First-principles data

isolated slab with 6 metal-atom layers built from bulk ferroelectric Pca21 HfO₂ in the (100) orientation, polar axis c, 1×2 cell, bare, doped with 2 Y for Hf and 1 O vacancy per 51 Å² cell, dopants in the second cation layer
functional: r2SCAN+rVV10
remark: not checked against measurements
site-averaged yttrium effective coordination number: 5.8
average length of the bonds formed by yttrium: 2.231 angstrom
average Bader charge of Y: 2.21 e
shortest interatomic distance d(Y–Y): 3.67 angstrom
minimum Y–oxygen vacancy separation: 2.00 angstrom
average change in bond vectors far from the dopants: 0.02 angstrom